Compound; Space group; System; Functional; Distance from Y to its nearest atom (in the bulk) [Å]; Löwdin charge of Y (in the bulk) [e]
Ir; Fm-3m, no. 225; Y on Ir's site at the 1/2⟨110⟩ edge dislocation, Burgers vector b = 1/2⟨110⟩, ξ = ⟨112⟩, glide on (111), linear defect density of 1 per 9.4 Å; PBEsol; 2.76; -0.41